Simulation summary

Ti3O5 (C2/m)
functional: r2SCAN+U
bulk modulus: 167 GPa

LaSF (lanthanum sulfofluoride) (#129)
functional: r2SCAN
bulk modulus: 99 GPa

BeWSiO6 (#149)
functional: r2SCAN
bulk modulus: 284 GPa

LaSn6Ru3IrTe6 (R3)
functional: r2SCAN
bulk modulus: 85 GPa